Calculated properties

an unsupported 6-cation-layer (001) slab cleaved from ferroelectric o-Hf0.5Zr0.5O2 (Pca21) (polar axis c, Hf and Zr in alternating planes, 1×2 cell, with 2 OH⁻ on the positive face and 2 H⁺ on the negative face, doped with 1 Be for Hf and 1 O vacancy per 53 Å² cell, dopants in the outermost cation layer at the positive face) was studied in LDA on r²SCAN+rVV10 geometries (remark: not checked against measurements; includes a lasting rearrangement of the host), where its solution energy (taking up wurtzite BeO and giving off monoclinic HfO2) equals 0.897 eV per Be.